Computed values

## CdHgMgS4Zn (Pmm2)
PBEsol+D3(BJ) results
hole effective mass m_h* harmonically averaged over directions: 0.388 mₑ

## MgSTe3Zn3 (Amm2), +2% axial strain along [100] at fixed cross-section
DFT (PBEsol) results
hole effective mass m_h* harmonically averaged over directions: 0.388 mₑ
E(ε) − E(0): 2.326 meV/atom
σ (uniaxial, tension positive): 1.487 GPa

## CaO6TeZr (P312)
r2SCAN meta-GGA results
remark: doubtful
hole effective mass m_h* harmonically averaged over directions: 5.123 mₑ

## C2H3N (P21/c), at 6 GPa
vdW-DF2 results
hole effective mass m_h* harmonically averaged over directions: 3.387 mₑ

## Al6Si5 (R-3c), +1% uniaxial strain along [0001]
DFT (PBEsol) results
hole effective mass m_h* harmonically averaged over directions: 0.338 mₑ
E(ε) − E(0): 0.820 meV/atom
σ (uniaxial, tension positive): 1.428 GPa

## C7H4BrNS (P21), at 3 GPa
optB88-vdW results
hole effective mass m_h* harmonically averaged over directions: 2.408 mₑ

## C26H12S8 (P-1)
rVV10 results
remark: doubtful
hole effective mass m_h* harmonically averaged over directions: 1.224 mₑ

## Ti2NbVO8F2 (Cm), on the lattice of Zr2NbVO8F2
DFT (PBEsol) results
remark: doubtful
hole effective mass m_h* harmonically averaged over directions: 4.057 mₑ

## AgZn2GaS4 (Aem2)
r2SCAN meta-GGA results
remark: doubtful
hole effective mass m_h* harmonically averaged over directions: 0.922 mₑ

## GaIn3P3Sb (Amm2)
r2SCAN+SOC results
hole effective mass m_h* harmonically averaged over directions: 0.111 mₑ

## Li2Nb6O30Ti7 (P3), -1.5% [1-100] uniaxial strain
DFT (PBEsol) results
remark: doubtful
hole effective mass m_h* harmonically averaged over directions: 3.584 mₑ

## NaHSe (sodium hydrogen selenide) (P21/m)
HSE06 hybrid DFT results
remark: doubtful
hole effective mass m_h* harmonically averaged over directions: 0.682 mₑ